Calculated properties

amorphous InGaZnO4 quenched at 270 K/ps, Zn atom (bonded to 4 O; 3.41 Å from the defect) at an O vacancy holding one H (charge +1; as H on metal; the missing O was bonded to 1 In and 2 Zn; nearest metals Zn at 1.8 Å, In at 2.2 Å, Zn at 2.3 Å, In at 2.8 Å and Ga at 3.1 Å) | DFT-r2SCAN (remark: not checked against measurements; a learned potential made the glass; includes a lasting rearrangement of the glass; without the cell's charged background, about 0.2 eV higher per unit of positive charge; with the core hole its sign may differ) | initial-state Zn 1s binding energy relative to the average for zinc in the defect-free film: -0.04 eV | initial-state Zn 1s core-level shift (CLS) from the same atom's binding energy in the pristine structure: 0.03 eV